missing sulfur atom with 2 added fluorine atoms near the monolayer-WS2/amorphous-HfO2 interface, interface 1, 1.5 Å deep in the monolayer WS2 by HSE06+D3(BJ) (remark: one site in one model; this method missed its lab check) → 183W isotropic hyperfine interaction at the main spin-bearing atom, charge state -3 -27.3 MHz
W_Hf defect near the interface between amorphous HfO2 and the amorphous SiO2 beneath it, 0.3 Å from interface 2 in a-HfO2, coordinated by 7 O by HSE (remark: one site in one model; this method missed its lab check) → 183W isotropic hyperfine interaction at the main spin-bearing atom, charge state -3 9.4 MHz